DFT results

## 2H-BaCoO3 (P63/mmc), neutral O vacancy, O-rich
DFT (r2SCAN) results
formation energy E_f: 2.28 eV

## Cd3Te2S (Imm2), V_{S}[0], S-rich
r²SCAN+rVV10 results
formation energy E_f: 2.75 eV

## Al17O21N3 (P1), V_{O}[0], O-rich
DFT (r2SCAN) results
formation energy E_f: 6.94 eV

## ZnPd2Zr (Pmmn), V_{Zn}[0], Zn-rich
DFT (r2SCAN) results
formation energy E_f: 1.48 eV

## osarsite (OsAsS) (P21/c), neutral As vacancy, As-rich
DFT (r2SCAN) results
formation energy E_f: 3.96 eV

## Li3TaO4 (P2/c), neutral Ta vacancy, Ta-rich
DFT (r2SCAN) results
formation energy E_f: 14.57 eV

## AlTi3N (Cmcm), V_{N}[0], N-rich
DFT (r2SCAN) results
formation energy E_f: 4.89 eV

## CuCdAlTe3 (Cm), neutral Cu vacancy, Cu-rich
r²SCAN+rVV10 results
formation energy E_f: 0.13 eV

## Cs2SiSe4 (C2/m), V_{Se}[0], Se-rich
DFT (r2SCAN) results
formation energy E_f: 0.36 eV

## Nb3Ta6Te2S3 (P2_1/m), V_{S}[0], S-rich
DFT (r2SCAN) results
formation energy E_f: 2.99 eV

## cation-ordered orthorhombic zinc titanium nitride, V_{Zn}[0], Zn-rich
DFT (r2SCAN) results
formation energy E_f: 5.27 eV

## BiMgSe2I (C2/m), neutral Bi vacancy, Bi-rich
DFT (r2SCAN) results
formation energy E_f: 3.00 eV

## Zr2Ti2N3 (C2/m), neutral N vacancy, N-rich
DFT (r2SCAN) results
formation energy E_f: 3.96 eV

## ZnBa2As2 (Ibam), V_{Zn}[0], Zn-rich
r²SCAN+rVV10 results
formation energy E_f: 1.56 eV

## LaPd2GaSi (P4/nmm), neutral Pd vacancy, Pd-rich
DFT (r2SCAN) results
formation energy E_f: 2.11 eV

## SrNi4O8 (R-3m), neutral Ni vacancy, Ni-rich
r²SCAN+U results
formation energy E_f: 4.99 eV